Simulation summary

DFT (PBEsol) gives the (110) facet of Zr₂OsCu intermetallic (No. 123) (9.2 Å film) (remark: doubtful: it includes the strain energy of another functional's geometry) a surface energy of 1.86 J/m2.
DFT-LDA predicts that the rock-salt ScSb (110) surface (10.2 Å film) has a work function of 4.47 eV.
DFT (PBE) gives strontium copper antimonide (SrCuSb) (No. 194) (remark: doubtful) a density of states within about 0.2 eV of the Fermi level of 0.087 states/eV per atom.
DFT-LDA gives the (100) facet of NiFe intermetallic (No. 59) (3.8 Å film) a work function of 4.20 eV.
WC predicts that Fe₄Ni intermetallic (No. 69) has a magnetic moment of 1.97 μB/atom. As measured, Fe0.8Ni0.2 (alloy) has a saturation moment per atom of 2.22 μB.
PET-OMat-S (machine-learned potential) predicts that AlInGa8Sb10 (Pm) has a formation energy of -0.13 eV/atom.
DFT (PBEsol) gives Mg₃Al₃InSc₂O₁₂ (No. 8) an energy of mixing from InAlMgO4 and ScAlMgO4 in the R3m structure of 11.75 meV/atom.
DFT (PBE) predicts that a Cl-on-O substitution in Ge₂N₂O (No. 8) (1 in 6) (remark: doubtful: it includes the strain energy of another functional's geometry) has a substitution energy of 3.45 eV.
DFT (r2SCAN) predicts that the In₃AsSb₂ (010) surface (No. 44) (13.8 Å film) has a surface energy of 0.44 J/m2.
DFT (PBE) gives the (112̄0) facet of TlBi₂ intermetallic (No. 191) (5.8 Å film) a work function of 3.69 eV.
PBE+D3(BJ) predicts that a sheet of Bi2Te3 (R-3m) (2 layers) has an electron affinity of 4.39 eV. In the lab, Bi2Te3 (R-3m) shows an electron affinity of 5.2 eV.
hybrid DFT (HSE06) predicts that Ge₂Si (No. 8) has a calculated widest gap near the Fermi level of 1.100 eV and a calculated gap between filled and empty levels of 1.100 eV.